Cu2O in Pn-3m, Ir on Cu's site by hybrid DFT (HSE06) (remark: a further charge may be stable) -> highest stable charge 1 e, lowest stable charge -1 e
ordered AlSb0.75As0.25 in P-43m, cubic, Sn_{Al}, chemically ordered alloy by DD-RSH-CAM (remark: a further charge may be stable; this method missed its lab check) -> highest stable charge 1 e, lowest stable charge 0.00 e